[r2SCAN meta-GGA] Sn–AlGaN2(0001) interface: interfacial energy σ = 1.29 J m⁻²
[r2SCAN meta-GGA] Ru2Si–CdSe(10-10) interface: interfacial energy σ = 1.36 J m⁻²
[r2SCAN meta-GGA] HfSi–GaAs(100) interface: interfacial energy σ = 0.96 J m⁻²
[r2SCAN meta-GGA] AuAl2–β-Ga2O3(100) interface: interfacial energy σ = -2.48 J m⁻²
[r2SCAN meta-GGA] LaIr2 on GaN(10-10): interfacial energy σ = 1.13 J m⁻²
[r2SCAN meta-GGA] IrGe–CdSe(0001) interface: interfacial energy σ = 1.00 J m⁻²
[r2SCAN meta-GGA] ScSi–AlAs(001) interface: interfacial energy σ = 0.41 J m⁻²
[r2SCAN meta-GGA] ZrRu2–6H-SiC(0001) interface: interfacial energy σ = 0.88 J m⁻²
[r2SCAN meta-GGA] ZrGa–ZnO(000-1) interface: interfacial energy σ = -3.01 J m⁻²
[r2SCAN meta-GGA] VRh–AlN(0001) interface: interfacial energy σ = 1.97 J m⁻²
[r2SCAN meta-GGA] YNi3–AlGaN2(000-1) interface: interfacial energy σ = 1.04 J m⁻²
[r2SCAN meta-GGA] ZrSi2–Si(100) interface, with Ca segregation: interfacial energy σ = 0.70 J m⁻²
[r2SCAN meta-GGA] LaGa2–AlGaN2(000-1) interface: interfacial energy σ = 0.83 J m⁻²
[r2SCAN meta-GGA] Hf3Si2–Ge(111) interface: interfacial energy σ = 0.34 J m⁻²
[r2SCAN meta-GGA] Al–F-terminated diamond(111) interface: interfacial energy σ = -4.82 J m⁻²
[r2SCAN meta-GGA] W2B–SiGe(100) interface: interfacial energy σ = 1.68 J m⁻²
[r2SCAN meta-GGA] Mo3Si on c-BN(001): interfacial energy σ = 3.99 J m⁻²
[r2SCAN meta-GGA] HfW2–Si(111) interface: interfacial energy σ = 0.15 J m⁻²
[r2SCAN meta-GGA] Sn–Cd2SeTe(001) interface: interfacial energy σ = 0.41 J m⁻²
[r2SCAN meta-GGA] Hf5Ga3–SiGe(110) interface: interfacial energy σ = 0.53 J m⁻²
[r2SCAN meta-GGA] MoRh3 on ZnS(001): interfacial energy σ = 1.49 J m⁻²
[r2SCAN meta-GGA] Zr5Ge3–Ge(110) interface: interfacial energy σ = 0.72 J m⁻²
[r2SCAN meta-GGA] TiRu–GaP(100) interface: interfacial energy σ = 1.04 J m⁻²
[r2SCAN meta-GGA] PtSn2–SiGe(100) interface: interfacial energy σ = 0.60 J m⁻²
[r2SCAN meta-GGA] HfSi–Si(111) interface, with Ba segregation: interfacial energy σ = 1.26 J m⁻²
[r2SCAN meta-GGA] VSi2 on H-terminated diamond(111): interfacial energy σ = 1.24 J m⁻²
[r2SCAN meta-GGA] Hf2Si–Si(111) interface, with Se segregation: interfacial energy σ = 0.83 J m⁻²
[r2SCAN meta-GGA] TaAl3–GaN(000-1) interface: interfacial energy σ = -0.25 J m⁻²
[r2SCAN meta-GGA] Sr–CdZnTe2(110) interface: interfacial energy σ = -3.54 J m⁻²
[r2SCAN meta-GGA] Ho on AlGaSb2(110): interfacial energy σ = -2.19 J m⁻²
[r2SCAN meta-GGA] NbGa3 on BP(110): interfacial energy σ = 1.76 J m⁻²
[r2SCAN meta-GGA] PdCoO2–AlP(110) interface: interfacial energy σ = -2.77 J m⁻²